r2SCAN gives trigonal CdS14Si2Y6 (#143) a cell volume per atom of 21.0 Å³/atom. r2SCAN+rVV10 gives monoclinic RbSeTl (#11) a cell volume per atom of 36.6 Å³/atom. r2SCAN predicts that Mg4GeSi (P4/mmm) has a cell volume per atom of 21.4 Å³/atom. r2SCAN predicts that tetragonal Ag3MgSr2Zn4 (#115) has a cell volume per atom of 22.0 Å³/atom.